Calculated properties

Crystal, Space group, Method, ΔEf [eV per atom]
MgSc3O, Pm-3m, GGA-PBEsol, -1.30